Calculated properties

We ran PBEsol on Ni₂Pt(010) surface (C2/m, monoclinic) (7.3 Å thick film) and found that its WF is 5.3 eV.
We ran optPBE-vdW on Ag₂Au₈Cr(001) surface (P1̄, triclinic) (22.7 Å thick film) (remark: not the ground state) and found that its WF is 5.1 eV.
We ran r2SCAN on Ge₂Pd₃Pt(001) surface (C2/c, monoclinic) (5.7 Å thick film) and found that its WF is 4.8 eV.
When PdRh₂(0001) surface (P3̄m1, trigonal) (13.2 Å thick film) is calculated with HSE06, the WF is 5.1 eV.